{"compound": "K5AuP2 (11-20) surface", "space_group": "R-3m", "system": "t_film = 13.9 Å", "method": "GGA-PBEsol", "CBM depth below vacuum [eV]": 2.21}
{"compound": "Bi2Sb4SeTe8", "space_group": "C2/m", "system": "sheet, number of layers: 1", "method": "HSEsol", "CBM depth below vacuum [eV]": 4.34}